DFT results

triclinic V9S8 [No. 1], at 600 K by DFT-r2SCAN -> lattice contribution to the thermal conductivity parallel to a 4.4 W m⁻¹ K⁻¹, b-direction phonon thermal conductivity kph 3.2 W m⁻¹ K⁻¹, LTC along the c-axis 4.4 W m⁻¹ K⁻¹
ZnInMoO4 [Imma], at 300 K by r2SCAN+U -> intragranular κ_lat along the a axis (grain size 100 nm) 9.6 W m⁻¹ K⁻¹, phonon thermal conductivity in the b direction inside one 100 nm grain 7.9 W m⁻¹ K⁻¹, c-axis lattice thermal conductivity of a single 100 nm grain 8.7 W m⁻¹ K⁻¹
monoclinic Cu3PSe3S [No. 8] by DFT-r2SCAN -> maximum longitudinal piezoelectric modulus e 0.11 C/m2, maximum longitudinal piezoelectric coefficient d33* 1.5 pC/N, maximum shear piezoelectric coefficient d 2.9 pC/N, magnitude of dh 0.6 pC/N, maximum longitudinal piezoelectric voltage coefficient 11.5 mV m/N, highest electromechanical coupling constant K² (thickness mode) 0.1 %
orthorhombic CuLa2CsSe4 [No. 63] by r2SCAN+rVV10 -> vibrational free energy at 50 K 20 meV atom⁻¹, vibrational free energy at 100 K 14 meV atom⁻¹, vibrational free energy at 200 K -13 meV atom⁻¹, vibrational free energy at 298 K -52 meV atom⁻¹, vibrational free energy at 600 K -215 meV atom⁻¹, vibrational free energy at 1000 K -491 meV atom⁻¹
monoclinic Y3Si3O10F [No. 14] by DFT-r2SCAN -> total (electronic + ionic) dielectric constant 10
monoclinic WTaCa2O6 [No. 14] by r2SCAN+U -> centroid of the Ca-projected phonon DOS 208 1/cm, centroid of the Ta-projected phonon DOS 184 1/cm, centroid of the W-projected phonon DOS 170 1/cm, centroid of the O-projected phonon DOS 426 1/cm
tetragonal AlGaBiSe4 [No. 126], at 600 K by r2SCAN+rVV10 -> intragranular κ_lat along the a axis (grain size 100 nm) 0.81 W m⁻¹ K⁻¹, phonon thermal conductivity in the b direction inside one 100 nm grain 0.81 W m⁻¹ K⁻¹, c-axis lattice thermal conductivity of a single 100 nm grain 1.6 W m⁻¹ K⁻¹
tetragonal Ta2TiO6 [No. 136], at 300 K by r2SCAN+U -> phonon frequency below which 50% of the heat is carried 77 1/cm, phonon frequency below which 90% of the heat is carried 232 1/cm